Computed values

clean Ir(111), ordered monolayer of the carboxylic acid C19H38O2 (R-COOH → RCOO* + ½ H2, R = octadecyl) by BEEF-vdW on rev-vdW-DF2 geometries (remark: this kind of calculation missed its lab check) => packing density with the lowest energy per molecule (out of 3.93, 4.49 and 5.24) 3.93 molecules/nm²
clean monoclinic WO3(001), ordered monolayer of the phosphonic acid C11H25O3P (R-PO(OH)2 → RPO3H* + H*, R = undecyl, H* on a surface anion), 3.69 molecules/nm², 2 per cell by r²SCAN+rVV10 on rev-vdW-DF2 geometries (remark: this kind of calculation missed its lab check; such changes were mostly too negative; protons moved, so the layer isn't quite the equation's product) => change in work function on coating (the step in the vacuum level, with no band bending) -1.78 eV
Ru(EtCp)2 adsorbed on TiN(111), with a full layer of O in the places of the next N, intact molecule, surface coverage 0.68 nm^-2 by rev-vdW-DF2 (remark: an idealized termination; a bond of the surface opens) => shortest bond from adsorbate Ru to surface Ti 2.79 Å
bimolecular gas-phase abstraction step CH3 + ZrF4 → CH3F + ZrF3 by PBE0-D3(BJ)//ωB97X-D3(BJ) (remark: the same calculation in ωB97M-V missed its lab check on transition metals' reaction enthalpies) => reaction enthalpy at 298 K 181.8 kJ/mol
B-substituted wurtzite AlN (8.33% of all cation sites) with substitution limited to every second c-plane cation layer, monodomain state, Al44B4N48 cell at its equilibrium lattice parameters by DFT-r2SCAN (remark: the same calculation in r2SCAN+rVV10 missed its lab check) => piezoelectric constant d33 4.6 pm/V, piezoelectric constant d31 -1.8 pm/V, piezoelectric constant d15 -1.3 pm/V, piezoelectric constant d33,f of a clamped film (along c) 3.55 pm/V
isolated He⁰–F⁰ atom pair, lowest-energy state found, separate α and β spatial orbitals by scalar-relativistic r²SCAN => net number of unpaired spins (1.2 Å apart) 1, net number of unpaired spins (1.3 Å apart) 1, net number of unpaired spins (1.4 Å apart) 1, net number of unpaired spins (1.5 Å apart) 1, net number of unpaired spins (1.6 Å apart) 1, net number of unpaired spins (1.8 Å apart) 1
the reaction CH2NCH* → CH2NC* + H* on Si-terminated NiSi2(111) by harmonic transition-state theory on RPBE//rev-vdW-DF2 => log10 of the backward rate constant in s⁻¹ (300 °C, per site at unit coverages) 6.0
tetragonal (P42/nmc) HfO2 with Zr on 50% of the cation sites, with the dopants filling adjacent cation planes in turn, normal to the polar phase's a axis, stress-free, Hf16Zr16O64 cell by HSE06 on r²SCAN+rVV10 geometries (remark: not checked against measurements) => highest filled level relative to the polar Pca21 phase's (aligned at the anions) -0.19 eV, lowest empty level relative to the polar Pca21 phase's (aligned at the anions) 0.00 eV
hexagonal IrLi (P-6m2), grain-boundary-free, perfectly rough surfaces (p = 0), orientationally averaged by r²SCAN + SOC + a Boltzmann size-effect model (remark: not checked against measurements; its bulk resistivity comes from a calculation that missed its lab check) => thin-film resistivity at 295 K (5 nm thick) 568 μΩ cm, thin-film resistivity at 295 K (10 nm thick) 451 μΩ cm, thin-film resistivity at 295 K (20 nm thick) 390 μΩ cm, thin-film resistivity at 295 K (50 nm thick) 355 μΩ cm
Si3N4 in the amorphous state, reaction Si-N + NH3 → Si-NH2 + H-N of one molecule with one Si-N bond, one scissile bond of 1.8 Å selected for a low-lying transition state, with 4 N around the target Si and 3 Si around the leaving N, whose other bonds are at 114° and 115° to it by r²SCAN+rVV10 (remark: this method missed its lab check on reaction energies; a learned potential made the glass; other bonds change too; the attacked bond doesn't fully break) => free energy of reaction (each gas at 1 bar, 25 °C) 1.10 eV, free energy of reaction (each gas at 1 bar, 400 °C) 1.79 eV, free energy of reaction (each gas at 1 bar, 900 °C) 2.68 eV
Al2O3 on InGaZn4O7 (both amorphous), Al atom (bonded to 5 O at 1.80 to 2.10 Å; 4.1 Å from the defect's centre; 3.1 Å into the amorphous Al2O3 from the interface) at an O vacancy with added 2 H (charge +4; 0.3 Å into the amorphous InGaZn4O7 from the interface) in a stack by HSE06 ΔSCF (remark: atoms' shifts narrowly missed their lab check; one small model of the interface; includes a wider rearrangement of the stack; atoms move off their sites; the passivant doesn't stay bonded at the defect; the frozen core made Al's shifts 12% off in test molecules) => core-level Al 2p binding-energy shift (relative to the mean line inside the amorphous Al2O3 without the defect) 2.04 eV
hydroxylated m-ZrO2(-111) surface (4.5 bridging OH/nm²), reaction C6H11* + H2O → C6H12O + H* at a full inhibitor layer of 3-hexyne (bound by hexyne + H* → C6H11*; 3.0 per nm²), 10 Pa gas pressure, 1.33 nm² cell by transition-state theory on rev-vdW-DF2//r²SCAN+rVV10 (remark: r2SCAN+rVV10 missed its lab check on layers' densities and losses; a higher saddle may lie on the way; with estimated vibrations) => log10 of the net rate per site in s⁻¹, ignoring competing reactions (150 °C) -18.2, log10 of the net rate per site in s⁻¹, ignoring competing reactions (250 °C) -14.4, log10 of the net rate per site in s⁻¹, ignoring competing reactions (350 °C) -12.0, log10 of the net rate per site in s⁻¹, ignoring competing reactions (450 °C) -10.2
H-covered Si0.5Ge0.5(001)-(2×1) under −2.0% epitaxial strain, commensurate with Si, reaction SiH4(g) + H* → SiH3* + H2(g) (exchange with a surface group; the molecule's Si atom gives one of its own H atoms to the leaving group, and takes the surface's) at a surface Si atom, 2.36 nm² surface cell by transition-state theory on ωB97M-V//r²SCAN+rVV10 with a CCSD(T) cluster correction (remark: not checked against measurements; one random arrangement of the alloy) => log10 of the rate of crossing the barrier in s⁻¹ (from the gas at 1 Torr, per free site, 400 °C) -12.2, log10 of the rate of crossing the barrier in s⁻¹ (from the gas at 1 Torr, per free site, 600 °C) -8.1, log10 of the rate of crossing the barrier in s⁻¹ (from the gas at 1 Torr, per free site, 800 °C) -5.4, log10 of the rate of crossing the barrier in s⁻¹ (from the gas at 1 Torr, per free site, 1000 °C) -3.6, log10 of the rate constant of crossing the barrier in s⁻¹ (from the adsorbed state, 400 °C) -5.2, log10 of the rate constant of crossing the barrier in s⁻¹ (from the adsorbed state, 600 °C) -0.9
decomposition of chemisorbed or physisorbed CH3F to surface-bound CH3 and F on Al/Ni-terminated NiAl(110) by RPBE//rev-vdW-DF2 (remark: the reactant is unbound in this method, so this means little) => activation barrier from the adsorbed reactant 0.76 eV
H2 adsorbate on Al3Ta(110), Al-terminated by optB88-vdW//rev-vdW-DF2 (remark: the same calculation in rev-vdW-DF2 missed its lab check on binding energies) => harmonic free energy of adsorption at 10 Pa (200 °C) 0.63 eV, harmonic free energy of adsorption at 10 Pa (300 °C) 0.76 eV, harmonic free energy of adsorption at 10 Pa (400 °C) 0.89 eV
amorphous SiO2 film surface with an areal OH density of 4.1/nm², reaction O-H* + AlMe2(OiPr) → O-AlMe(OiPr)* + CH4 (AlMe2(OiPr) = isopropoxodimethylaluminium) at a full inhibitor layer of bis(dimethylamino)dimethylsilane (bound by SiMe2(NMe2)2 + H* → SiC4H12N* + C2H7N; 2.1 per nm²), less one molecule per cell,, 10 Pa gas pressure, 1.45 nm² cell by transition-state theory on optB88-vdW//r²SCAN+rVV10 (remark: not checked against measurements; one patch of a glass that a learned potential made; the reference layer relaxed to a lower form; the slab has a lower form; with estimated vibrations) => log10 of the rate constant of the reaction from the adsorbed state in s⁻¹ (250 °C) -0.4
gas-phase reaction Ga(iPr)3 + HF → Ga(iPr)2F + C3H8 by r²SCAN-D4//PBE0-D3(BJ) => reaction enthalpy at 298 K -143.4 kJ/mol
Mo_2 on bare Si(100)-p(2×2) with tilted (buckled) dimers, without surface reaction by DFT-PBEsol (remark: the same calculation in r2SCAN+rVV10 missed its lab check; may include a change of the surface itself; an atom lies within the surface; rests on an intact structure that is metastable against reacting with the surface) => energy of the heaped or upright form less the flat-lying form 1.08 eV
free-standing (110) film of 5 cation layers cut from zinc blende (F-43m) GaN, Miller indices referred to a 4.5 × 4.5 × 4.5 Å cell, clean surface by r²SCAN+rVV10 (remark: not checked against measurements; the k-mesh can miss a band edge) => ionisation energy (mean of both faces) 5.97 eV, electron affinity (mean of both faces) 4.13 eV, calculated band gap (counting any surface states) 1.8 eV
ZrO2:Ti (Pca2₁, Ti on 6.25% of cation sites), film constrained in plane to the (001) net of the polar phase, biaxially strained by +3%, own lowest-energy orientation, alloy modeled by one Zr30Ti2O64 SQS by r²SCAN+rVV10 (remark: not checked against measurements) => energy relative to the polar Pca21 film -19.0 meV per formula unit
amorphous In-Ga-Zn-O (In:Ga:Zn = 1:3:2), Ga atom (bonded to 5 O; 3.83 Å from the defect) at interstitial H (charge -1; as H on metal; nearest metals Zn at 1.9 Å, In at 1.9 Å, Ga at 2.6 Å, In at 2.8 Å and Zn at 2.8 Å) by DFT-r2SCAN (remark: such values missed their lab check; a learned potential made the glass; usually not the lowest form at this charge; includes a lasting rearrangement of the glass; the sign means little, as η is near 1) => quadrupole coupling C_Q of ⁷¹Ga 20.2 MHz, field-gradient asymmetry η 0.94
clean Co(0001), band of the antisymmetric C-H stretch of CH3 bonded to C (2 modes per cell) at the reacting site after the step EtSH → SEt* + H* (EtSH dissociates at a bond to H), cell area 0.8 nm² by rev-vdW-DF2 (remark: not checked against measurements; the product may have lower forms) => infrared intensity (per cell, field normal to the surface) 7.8 km/mol
the gas-phase reaction Ti(NMe2)3(OSiMe3) → Ti(NMe2)3 + OSiMe3 by a collision-limit estimate on CCSD(T)//PBE0-D3(BJ) (remark: not checked against measurements) => log10 of an upper bound on the high-pressure rate constant in s⁻¹ (200 °C) -40.4, log10 of an upper bound on the high-pressure rate constant in s⁻¹ (300 °C) -29.9, log10 of an upper bound on the high-pressure rate constant in s⁻¹ (400 °C) -22.6
TiP-type ZrP, r2SCAN-optimized geometry by HSE06 + Boltzmann transport with a constant relaxation time (remark: the same calculation in r2SCAN missed its lab check on Hall coefficients for a constant mean free path) => ordinary weak-field Hall coefficient at 295 K (negative if electron-like) (field along a) -18.6 ×10⁻¹⁰ m³/C, ordinary weak-field Hall coefficient at 295 K (negative if electron-like) (field along c) -6.79 ×10⁻¹⁰ m³/C, ordinary weak-field Hall coefficient at 295 K (negative if electron-like) (averaged over directions) -14.7 ×10⁻¹⁰ m³/C
reaction acac* → CH3C(CH)O* + CH3CO* on Al-terminated RuAl(100), acac: acetylacetonate by r²SCAN+rVV10//rev-vdW-DF2 (remark: not checked against measurements) => reaction energy (each species adsorbed separately) 0.48 eV
Se on Sn's site in free-standing monolayer SnSe (puckered) by r²SCAN+rVV10 + SOC (remark: a shallow level, mostly set by the cell's size; depends on the cell's size; the same atoms are lower as another defect; one charge is never the lowest in HSE06 (negative U); an unsure charge correction; such values missed their lab check) => transition level above valence band (-1/-2) 0.53 eV, transition level below conduction band (-1/-2) 0.77 eV, transition level relative to the vacuum level (-1/-2) -4.12 eV
bilayer of H-MoSTe (S-Mo-Te from the bottom) on WSe2 with its upper layer shifted 5/12 of the cell's long diagonal from AbA AcA stacking, sites lettered from the bottom, anions in capitals, strained to a common lattice, AbA BaB is at 1/3 by r²SCAN+rVV10 (remark: not checked against measurements) => energy relative to AbA BaB stacking 9.27 meV per unit cell, interlayer spacing between the facing atomic planes 3.213 Å, electrostatic potential step (vacuum above minus below) 1420.4 mV
Sr-Ti co-doped wurtzite GaN with 8.33% Sr and 8.33% Ti on the cation sites, cell and ions relaxed to zero stress, one Ga40Sr4Ti4N48 SQS cell, single ferroelectric domain by DFT (LDA) (remark: the same calculation in r2SCAN+rVV10 missed its lab check) => piezoelectric constant d33 4.3 pm/V, piezoelectric constant d31 -2.0 pm/V, piezoelectric constant d15 -4.4 pm/V, piezoelectric constant d33,f of a clamped film (along c) 2.93 pm/V
F-terminated α-Al2O3(0001) (10.2 F/nm²), reaction Al* + F* + Zn(C2H5)2(g) → Al(C2H5)* + ZnF(C2H5)(g) at a top Al atom (originally bonded to 3 F and 3 O), rebuilt surface geometry, in-plane cell area 1.37 nm² by RPBE//r²SCAN+rVV10 (remark: not checked against measurements; a state may be metastable; the starting site has a lower form; the surface has many rebuilt forms, and lower ones may exist) => reaction energy of the ligand's uptake 0.70 eV
hcp Ru Σ7 (21-30)[0001] symmetrical tilt grain boundary with Ta impurity, replacing Ru at the most open boundary site, coverage of one solute atom per 0.61 nm² by DFT-r2SCAN (remark: this method missed its lab check) => segregation energy from a substitutional site in bulk Ru (negative if bound) -1.02 eV
single In_Si defect 0.4 Å beneath the Si-terminated TaSi2(10-12) surface by BEEF-vdW on rescaled rev-vdW-DF2 geometries (remark: the same calculation in rev-vdW-DF2 missed its lab check on pure metals) => substitution energy (In taken from gaseous InH3 minus 3/2 H2, Si returned to solid Si) -1.81 eV, segregation energy (from the like site 4.2 Å deep, negative if this site is favored) -2.00 eV
the gas-phase dissociative electron attachment e⁻ + PtCl3 → PtCl2 + Cl⁻ by r²SCAN-D4//ωB97X-D3(BJ) (remark: not checked against measurements) => thermochemical threshold energy at 0 K -1.57 eV